DFT results

Formula & Space group & System & Functional & Remark & net magnetization [μ_B/atom] \\
\hline
CuTa$_{2}$O$_{6}$(001) surface & P$\bar{1}$, triclinic & film thickness 11.9 Å & DFT-r2SCAN & not the ground state & 0.11 \\
K$_{2}$NiCl$_{4}$ & I4/mmm, tetragonal & - & DFT-HSE06 & - & 0.29 \\